First-principles data

NH2-functionalized α-cristobalite SiO2(101) (4.9 groups nm⁻²), reaction NH2* + aniline → NHPh* + NH3, in-plane cell area 1.63 nm², pressure of the gas 10 Pa
functional: transition-state theory on r²SCAN+rVV10
remark: not checked against measurements; the slab has a lower form; the surface is metastable, as it has a lower form
activation energy from the local Arrhenius slope for gaseous product desorption at 250 °C: 0.32 eV
log10 of the pre-exponential of the product desorption step in s⁻¹ at 250 °C: 15.1
common logarithm of k_des in s⁻¹ for the volatile product at 250 °C: 12.0

Si(111) with one H on each top Si atom, etch step (*Si)3SiH + HBr(g) → (*Si)2SiHBr + *SiH (HBr breaking the Si-Si back bond), 1.15 nm² surface cell
functional: HSE06-D3(BJ)//r²SCAN+rVV10
remark: r2SCAN+rVV10 missed its lab check on barriers
activation barrier relative to the adsorbed state: 1.64 eV
relative energy of the transition state, with the separated reactants as zero: 1.44 eV
reverse activation energy: 1.53 eV
overall barrier height, max(Ej − Ei) for state j after state i: 1.64 eV

the reaction Si3H8* → SiH3SiHSiH3* + H* on Ru/Si-terminated CsCl-type RuSi(110)
functional: harmonic transition-state theory on optB88-vdW//rev-vdW-DF2
remark: the same calculation in rev-vdW-DF2 missed its lab check on barriers; a bond is so stretched that an adsorbate may be little more than its pieces; the surface itself rearranges; it probably has a faster way to split
log10 of the reverse rate coefficient in s⁻¹ per surface site at 300 °C, for unit coverages of the reacting species: 10.2

bare Ru(0001) slab, reaction Et2S2 → C2H5S* + C2H5S* (Et2S2 = diethyl disulfide), 1.01 nm² supercell
functional: RPBE//r²SCAN+rVV10
remark: not checked against measurements
adsorbed-product state energy with respect to the isolated reactants (with annealing of the surface): -3.13 eV

gas-phase reaction SiH3OH → SiH2OH + H
functional: CCSD(T)//PBE0-D3(BJ)
remark: not checked against measurements
ΔHr(T = 298 K): 388.6 kJ/mol

reaction Ti(CH3CH(CH3)O)* → Ti(CH3C(CH3)O)* + H* on Si-terminated C49-TiSi2(021) (axes a < c < b)
functional: optB88-vdW//rev-vdW-DF2
remark: this method puts whole depositions too far uphill
energy of reaction with all species adsorbed separately: 0.31 eV

gas-phase reaction RuCpMe(CO)2 → RuCp(CO)2 + Me
functional: a collision-limit estimate on PBE0-D3(BJ)
remark: not checked against measurements
log10 of an upper bound on the high-pressure rate constant in s⁻¹ at 200 °C: -6.2
log10 of an upper bound on the high-pressure rate constant in s⁻¹ at 300 °C: -1.9
log10 of an upper bound on the high-pressure rate constant in s⁻¹ at 400 °C: 1.1

amorphous In-Ga-Zn oxide (In:Ga:Zn = 1:4:1), In atom (bonded to 5 O; 3.18 Å from the defect) at interstitial H (charge +1; as a hydroxyl; nearest metals In at 2.5 Å, In at 2.7 Å, Ga at 3.0 Å, In at 3.2 Å and In at 3.3 Å)
functional: LAK on r²SCAN geometries
remark: such values missed their lab check, which had only other elements; a learned potential made the glass
¹¹⁵In nuclear quadrupole coupling constant (C_Q): -188 MHz

SiOCN (amorphous, 11 at% H, model formula Si40O40N18C10H14), one Cl2 molecule, static, min.-energy site, 1 cell, d(center–nearest atom) = 3.25 Å in pristine glass, min. contact d(Cl···H) = 2.90 Å
functional: r²SCAN+rVV10
remark: the glass is a bond-switching model; for the intact gas, which may also react with the glass
molecular Bader charge: 0.01 e
molecular bond length d: 1.978 angstrom
maximum displacement d_max of any glass atom: 0.06 angstrom
distortion energy of the glass matrix: 0.01 eV

bcc-W(100) + 1 C adatom/cell, surface cell area 161 Å²
functional: r²SCAN + Boltzmann transport
remark: this method missed its lab check; the bare face reconstructs in this cell
degree of diffuse electron scattering, 1 - p (0 when purely specular): 0.660
excess resistivity × film thickness per surface, thick-film limit: 12.85 μΩ cm nm
σ_diff per defect: 37.4 Å²
excess ρ·t over the clean surface for a normalized defect density of 1 nm⁻²: 7.28 μΩ cm nm

diamond-cubic Ge in Fd-3m, interstitial H, in the lowest form on its migration path
functional: r2SCAN
remark: this method missed its lab check
lowest eigenvalue of the elastic dipole tensor in charge state +1, with the Fermi level at the VBM (positive for lattice expansion): 4.3 eV
middle of the three eigenvalues of the elastic dipole P, charge state q = +1, Fermi level pinned at the VBM, P > 0 for expansion: 4.3 eV
largest principal elastic dipole component, q = +1, Fermi level referenced to and set at the VBM (positive sign for lattice dilation): 8.5 eV

amorphous InGaZnO4 (a-InGaZnO4), O atom (bonded to 1 In and 2 Ga; 2.27 Å from the defect) at an O vacancy holding one H (charge -1; as H on metal; the missing O was bonded to 3 In and 1 Ga; nearest metals Ga at 2.0 Å, Ga at 2.2 Å, In at 2.3 Å, In at 2.3 Å and In at 2.9 Å)
functional: r2SCAN
remark: not checked against measurements; a learned potential made the glass; metals trap two of the electrons, and in HSE06 such forms are almost never as stable as charge +1; includes a lasting rearrangement of the glass; without the cell's charged background, about 0.2 eV higher per unit of positive charge; with the core hole its sign may differ
initial-state contribution to the O 1s binding energy shift from the average over O atoms in the defect-free film: -0.24 eV
initial-state O 1s core-level binding energy shift relative to the same atom in the defect-free structure: -0.01 eV

(0001)-oriented β-Si3N4 with surface concentrations of 6.0 × 10¹⁴ NH2/cm² and 6.0 × 10¹⁴ NH/cm², surface N atom (bonded to 2 Si, and to Hf of the adsorbate; 1.4 Å below the adsorbate-free surface's top heavy atom) beside the adsorbed product of the step N-HfCl3* + N2H4 → N-HfCl2(NHNH2)* + HCl (earlier: HfCl4 binds at N-H and loses Cl as HCl), adsorbed at a surface density of 0.67 × 10¹⁴ per cm²
functional: HSE06 ΔSCF on r²SCAN+rVV10 geometries
remark: its lab check passed, but had no case like this; the product may have lower forms
N 1s binding energy (referenced to the vacuum level of the adsorbate-free surface, calibrated to one measured line): 399.82 eV
nitrogen 1s core-electron binding energy shift (ΔCEBE) from the same level in the substrate: -0.62 eV

ferroelectric Pca2_1 Hf0.5Zr0.5O2(001) film sandwiched between Mo(110) electrodes under short-circuit conditions, 8 cation planes thick, ordered alloy, bcc Mo strained to fit the film, abrupt single-domain model, polarization counted from cubic fluorite, with 1/2 O removed and 1/2 F added for each outermost cation at its top interface
functional: PBEsol on r²SCAN+rVV10 geometries
remark: not checked against measurements; such voltages were far off in lab checks, mostly with the wrong sign
built-in bias from the top-minus-bottom electron barrier difference at zero electric displacement: -0.01 V

a free-standing (11-20) film of 10 cation layers cut from wurtzite (P63mc) GaN, with 1 HCl taken up on each face per 29 Å² cell
functional: r²SCAN on r²SCAN+rVV10 geometries
remark: not checked against measurements
γ_surf (mean of both faces, relative to the crystal and free HCl at 0 K): 0.5 J/m2
formation energy from bulk wurtzite (P63mc) and free HCl molecules at 0 K: 86.8 meV per cation
energy of adsorption on the initially bare film, per HCl (negative when energetically favoured): -2.639 eV

the gas-phase oxidative addition Co(CO)3 + HCl → CoHCl(CO)3
functional: ωB97M-V//ωB97X-D3(BJ)
remark: this method missed its lab check on activation energies
activation enthalpy at 298 K relative to the separated reactants on the doublet surface: -5.5 kJ/mol